{"compound": "the gas-phase dissociative electron attachment e⁻ + Si(OMe)2(OiPr) → Si(OMe)(OiPr) + OCH3⁻", "method": "CCSD(T)//ωB97X-D3(BJ)", "remark": "not checked against measurements", "thermochemical threshold energy at 0 K [eV]": 1.30}
{"compound": "reaction Ir(EtCp)(chd)* → Ir(chd)* + (EtCp)* on Ir(211) precovered with 5.5 H per nm²", "system": "1.82 nm² cell, chd: 1,3-cyclohexadiene", "method": "harmonic transition-state theory on optB88-vdW//rev-vdW-DF2", "remark": "the same calculation in rev-vdW-DF2 missed its lab check on clean surfaces' barriers; may be too fast, as any rise to the separated fragments isn't counted", "log10 of the reaction probability per collision from the gas (300 °C, if the layer doesn't block it)": 0.0}
{"compound": "β-Ga2O3", "space_group": "C2/m", "system": "N on O's site next to a vacancy of O, on the O site with 4 Ga neighbours at a mean 2.01 Å and the O site with 3 Ga neighbours at a mean 1.87 Å, net spin 1 μB at charge +2 and 0 μB at charge +1, in a metastable form at charge +1", "method": "r2SCAN", "remark": "such energies were too low in their lab check", "vertical emission energy if radiative (electron capture at charge +2) [eV]": 0.52, "vertical photoionization energy (electron release from charge +1) [eV]": 2.56}
{"compound": "solid ScF₃", "space_group": "Pm-3m", "system": "etch reaction ScF3(s) + 2 Hdmae(g) → ScF(dmae)2(g) + 2 HF(g) (dmae = 2-dimethylaminoethoxide)", "method": "ωB97M-V//r2SCAN+rVV10", "remark": "only r2SCAN+rVV10 has a lab check's verdict", "overall reaction energy per atom removed [eV]": 3.14}
{"compound": "Ni₂Si", "space_group": "Pnma", "system": "Br bound to the Si vacancy, Br coordinated by 10 Ni", "method": "r2SCAN", "Bader charge of Br [e]": -0.40, "Bader volume of Br [Å³]": 15.4}
{"compound": "alpha-Al₂O₃", "system": "interstitial tungsten (Wᵢ), charge +2, spin 1, about S6 symmetry, nucleus: Al with 6 O at 1.82 to 2.00 Å, 3.71 Å from the atom with the most spin, mean of 6 alike", "method": "HSE06", "quadrupole coupling eQVzz/h of ²⁷Al [MHz]": -3.14, "field-gradient asymmetry η": 0.72, "net spin on the atom (in its Voronoi cell) [electrons]": 0.003, "net s spin on the atom (in its PAW sphere) [electrons]": 0.001, "net p spin on the atom (in its PAW sphere) [electrons]": 0.001}
{"compound": "bare (100)-oriented copper surface", "system": "surface Cu atom (bonded to 8 Cu, and to Cl of the adsorbate; 0.1 Å above the adsorbate-free surface's top heavy atom; one of 4 alike) beside adsorbed atomic Cl, at a coverage of 0.99/nm²", "method": "PBEsol ΔSCF on r2SCAN+rVV10 geometries", "core-level Cu 2p3/2 binding energy (from the Fermi level, calibrated to one measured line) [eV]": 932.51, "core-level Cu 2p3/2 binding-energy shift (relative to the substrate's own line) [eV]": -0.30}
{"compound": "Al8SbAs7", "space_group": "F-43m, #216", "system": "Bi-for-Al substitution, site 16e of an ordered alloy, 4 As neighbours, ⟨d⟩ = 2.48 Å", "method": "HSE06", "remark": "a charge may not be stable", "highest stable charge [e]": 2}